{"compound": "gaseous RhH(CH3)Cp", "method": "ωB97X-D3(BJ)", "dipole moment [D]": 2.26}
{"compound": "gaseous SbI", "method": "PBE0-D3(BJ)", "dipole moment [D]": 1.40, "HOMO energy [eV]": -6.26, "calculated HOMO-LUMO gap [eV]": 3.21, "zero-point energy [kJ/mol]": 1.3, "standard entropy at 298 K [J/(mol K)]": 268, "harmonic wavenumber of the strongest infrared band [cm-1]": 211}
{"compound": "isolated neutral Fe–Ge atom pair", "system": "lowest electronic state located, positive if the negative end points away from Ge", "method": "scalar-relativistic r2SCAN", "dipole moment (0.6 Å apart) [D]": 0.22, "dipole moment (0.7 Å apart) [D]": 0.76, "dipole moment (0.8 Å apart) [D]": 0.11, "dipole moment (0.9 Å apart) [D]": 0.34, "dipole moment (1 Å apart) [D]": -0.46, "dipole moment (1.1 Å apart) [D]": -0.01}
{"compound": "gaseous Ru(cod)(CO)2", "system": "name: dicarbonyl(1,5-cyclooctadiene)ruthenium", "method": "ωB97M-V without VV10//ωB97X-D3(BJ)", "dipole moment [D]": 3.46}